According to LDA+U, Ba3EuH4Cl4 in I4mm (remark: doubtful: it includes the strain energy of another functional's geometry) has an energy of mixing from EuHCl and BaHCl in the P4/nmm structure of 12.38 meV/atom.